DFT results

Task: estimate the r2SCAN+rVV10 result for monolayer MoS2, after replacing 8.6 S per nm² by F (1.40 nm² cell) (remark: a rebuilt layer, which a real surface needn't reach; from a provisional projection).
Answer: mean F-Mo ICOHP for added F bonded to 3 Mo -1.94 eV and ⟨ICOBI⟩(F–Mo), added F, CN_Mo = 3 0.21